Simulation summary

Q: What does r2SCAN meta-GGA give for Pt6Cu5Ge (space group Cmmm)?
A: The plasma frequency ω_p is 5.92 eV, the v_F,rms is 7.02 ×10⁵ m/s, the ρλ is 10.3 ×10⁻¹⁶ Ω m², the smallest intraband plasma frequency is 5.36 eV, the maximum plasma frequency is 6.61 eV and the resistivity–mean free path product along the best axis is 8.72 ×10⁻¹⁶ Ω m².

Q: What does r2SCAN meta-GGA give for MoCrPd6 (space group P4/mmm)?
A: The plasma frequency ω_p is 3.31 eV, the v_F,rms is 4.13 ×10⁵ m/s, the ρλ is 19.8 ×10⁻¹⁶ Ω m², the smallest intraband plasma frequency is 2.04 eV, the maximum plasma frequency is 3.79 eV and the resistivity–mean free path product along the best axis is 15.1 ×10⁻¹⁶ Ω m².

Task: estimate the r2SCAN meta-GGA result for Ba2Sr9Ca (space group P4/mmm).
Answer: plasma frequency ω_p 2.10 eV, v_F,rms 3.48 ×10⁵ m/s, ρλ 42.8 ×10⁻¹⁶ Ω m², smallest intraband plasma frequency 1.76 eV, maximum plasma frequency 2.26 eV and resistivity–mean free path product along the best axis 37.2 ×10⁻¹⁶ Ω m²

Q: What does r2SCAN+rVV10 give for Ba3Y3ScSe8 (space group R-3m)?
A: The plasma frequency ω_p is 2.97 eV, the v_F,rms is 6.04 ×10⁵ m/s, the ρλ is 33.9 ×10⁻¹⁶ Ω m², the smallest intraband plasma frequency is 2.87 eV, the maximum plasma frequency is 3.02 eV and the resistivity–mean free path product along the best axis is 33.6 ×10⁻¹⁶ Ω m².